{"formula": "Sc2IrPt", "sg": "P4/mmm", "xc": "HSE", "remark": "doubtful: it includes the strain energy of another functional's geometry", "heat of formation [eV/atom]": -1.29}
{"formula": "FePd9Sn2", "sg": "P4/mmm", "xc": "r²SCAN", "DOS within ~0.4 eV of E_F [states/eV per atom]": 0.529, "spin polarization around the Fermi energy [%]": -15.46, "maximum local spin moment [μB]": 3.650}
{"formula": "InAlTe3", "sg": "P21/c", "case": "(010) surface, 4.1 Å film", "xc": "r²SCAN", "electron affinity (EA) [eV]": 3.57}
{"formula": "LaRh6Se8", "sg": "R-3", "xc": "r²SCAN", "DOS within ~0.4 eV of E_F [states/eV per atom]": 0.423}
{"formula": "YScO2", "sg": "R-3m", "case": "substitutional vanadium on the scandium site, substitution level 1/7", "xc": "r²SCAN", "lattice parameter a [Å]": 3.557, "unit-cell parameter c [Å]": 18.13, "mean dopant-site bond length (CN = 2) [Å]": 1.890, "change in cell volume per atom [%]": -0.902}
{"formula": "Ba2YHfO6", "sg": "Fm-3m", "xc": "rVV10", "DOS within ~0.4 eV of E_F [states/eV per atom]": 0.809}
{"formula": "Fe5Pt5Pd2", "case": "(100)-oriented slab, thickness ≈ 12 Å, indices referred to the ordered cell", "xc": "GGA-PBEsol", "DOS within ~0.2 eV of E_F [states/eV per atom]": 0.932, "spin polarization around the Fermi energy [%]": -43.24, "maximum local spin moment [μB]": 3.128}
{"formula": "Ta3Mo(110) surface", "sg": "Fm-3m", "case": "d_slab = 6.9 Å", "xc": "r²SCAN", "vacuum work function [eV]": 4.79}
{"formula": "In2GaPSb2", "sg": "P3m1", "case": "neutral Sb vacancy (next to 3 Ga and 1 In), 24-atom cell, from the pure elements", "xc": "HSE", "remark": "doubtful: it includes the strain energy of another functional's geometry", "formation energy E_f [eV]": 3.11}
{"formula": "Ta8Ge5", "sg": "R-3m", "case": "substitutional aluminum on the germanium site (AlGe) (12-fold site), substitution level 1/10", "xc": "r²SCAN", "lattice parameter a [Å]": 5.581, "unit-cell parameter c [Å]": 25.99, "mean dopant-site bond length (CN = 12) [Å]": 2.780, "change in cell volume per atom [%]": 0.106}
{"formula": "ordered Mg0.5Zn0.5Te(001) surface", "sg": "Pnma", "case": "d_slab = 11.5 Å", "xc": "HLE16", "calculated VBM–CBM gap [eV]": 2.59}
{"formula": "SrCaAuO2Cl", "sg": "P2/m", "xc": "HSE", "average distance from Ca to its 3 nearest neighbors [Å]": 2.258, "average distance from Sr to its 3 nearest neighbors [Å]": 2.400}
{"formula": "half-Heusler NbCoGe", "xc": "LDA", "effective mass of electrons [mₑ]": 0.23}
{"formula": "NiCu", "sg": "P63/mmc", "case": "neutral copper-on-nickel antisite defect (CuNi), 36-atom supercell, Cu-rich conditions", "xc": "r²SCAN+rVV10", "remark": "doubtful: it includes the strain energy of another functional's geometry", "formation energy E_f [eV]": -0.18}
{"formula": "YRhAu2", "sg": "I-4m2", "case": "neutral xenon at an interstitial site (Xe_i), cell size N_atoms = 32", "xc": "r²SCAN", "remark": "doubtful: a label or description may not fit the structure that was computed", "maximum host-atom displacement [Å]": 2.686}
{"formula": "YPt2Si", "sg": "Pnma", "xc": "r²SCAN+SOC", "heat of formation [eV/atom]": -1.23}